Simulation summary

Compound & System & Method & Remark & Result \\
\hline
Si3N4(0001) (β phase) covered by NH2 at 6.0 per nm² and NH at 6.0 per nm² & etch step (*N)2SiF2 + F2(g) → (*N)SiF3 + *NF (F2 breaking the Si-N back bond; once the site has reacted with 1 HF; the site also has a dative bond to *NH2), 1.50 nm² cell & ωB97M-V//r²SCAN+rVV10 & not checked against measurements & ΔE from the separated reactants to the product -3.27 eV \\
reaction NiO(Cp)* → Ni(Cp)* + O* on Ni(111) & - & harmonic transition-state theory on optB88-vdW//rev-vdW-DF2 & the same calculation in rev-vdW-DF2 missed its lab check on barriers & log10 k_fwd (s⁻¹) at 200 °C 10.5; log10 k_fwd (s⁻¹) at 300 °C 11.1; log10 k_fwd (s⁻¹) at 400 °C 11.4; log10 of the reverse rate coefficient in s⁻¹ per surface site at 300 °C, for unit coverages of the reacting species 9.5 \\
amorphous In-Ga oxide (In:Ga = 1:2) & O atom (bonded to 1 In and 2 Ga; 3.18 Å from the defect) at an O vacancy (charge 0; the missing O was bonded to 1 In and 2 Ga; nearest metals Ga at 1.6 Å, Ga at 1.8 Å, In at 2.2 Å, Ga at 3.2 Å and Ga at 3.5 Å) & HSE06 on r²SCAN geometries & such values missed their lab check; a learned potential made the glass & ¹⁷O quadrupolar coupling constant C_Q 6.53 MHz \\
gaseous IrF3(OH) & name: trifluoro(hydroxo)iridium & PBE0-D3(BJ)//ωB97X-D3(BJ) & not checked against measurements & vertical first electron affinity 3.35 eV; EA (adiabatic) 3.64 eV; anion VDE 4.03 eV \\